DFT results

With optB86b-vdW, we obtain for TiZn2Si in C2/m a density of states N(E) averaged over approximately EF ± 0.4 eV of 0.351 states/eV per atom.
Calculations on MnTe5 in P2/m with MS1 yield a density of states N(E) averaged over approximately EF ± 0.4 eV of 0.294 states/eV per atom and a largest local spin magnetic moment μ_spin of 4.063 Bohr magnetons.
Calculations on BeZnPb2SbPAs2 in P1 with PBEsol yield a density of states N(E) averaged over approximately EF ± 0.4 eV of 0.156 states/eV per atom, an isotropic shear modulus μ (Hill approximation) of 27.42 GPa, a modulus of elasticity (Hill average) of 70.67 GPa, a largest normal-mode wavenumber at the simulation cell's Brillouin-zone center of 544.6 cm-1, a ΔH_mix relative to BeZnPb2P2As2 (P1) and BeZnPb2Sb2As2 (P1) of 10.03 meV per atom and a Poisson's ratio νH in the Hill approximation of 0.289.
With PBEsol, we obtain for CuAuMg6Zn4 in Imm2 a density of states N(E) averaged over approximately EF ± 0.4 eV of 0.257 states/eV per atom and a largest normal-mode wavenumber at the simulation cell's Brillouin-zone center of 318.9 cm-1.